First-principles data

Formula	Symmetry	System	Method	Remark	Result
CoAl (cobalt aluminide)	Pm-3m	under [221] uniaxial tensile stress	r2SCAN	run without spin, though a magnetic state lies lower at the highest stress	d(Co–Al) of the most stretched bond at tensile strain ε = 0% 2.442 angstrom; d(Co–Al) of the most stretched bond at tensile strain ε = 1% 2.464 angstrom; d(Co–Al) of the most stretched bond at tensile strain ε = 2.5% 2.497 angstrom; d(Co–Al) of the most stretched bond at tensile strain ε = 5% 2.553 angstrom; d(Co–Al) of the most stretched bond at tensile strain ε = 7.5% 2.611 angstrom; d(Co–Al) of the most stretched bond at tensile strain ε = 10% 2.669 angstrom
gas-phase dissociation MgCp(iPr) → MgCp + iPr	-	-	CCSD(T)//ωB97X-D3(BJ)	not checked against measurements	dissociation energy at 0 K 2.27 eV
regular Si atom (as a self-trapping site) near the interface of amorphous SiO2 on amorphous InGaZnO4 (model 2)	-	6.1 Å from interface 2 in a-SiO2, coordinated by 4 O	TASK	one site in one model; shallow levels aren't counted	Fermi-level-independent charge state in the band gap of amorphous InGaZnO4 0.00 e
HfB2 (hafnium diboride)	P6/mmm	structure type AlB2, shear plane (0001), shear direction [1-100], other σij = 0	r2SCAN	-	shear force per unit deformed area at 1.4% shear strain 3.81 GPa; shear force per unit deformed area at 3.5% shear strain 9.45 GPa; shear force per unit deformed area at 7% shear strain 18.4 GPa; shear force per unit deformed area at 10.5% shear strain 26.4 GPa; shear force per unit deformed area at 14% shear strain 33.1 GPa; shear force per unit deformed area at 17.5% shear strain 38.2 GPa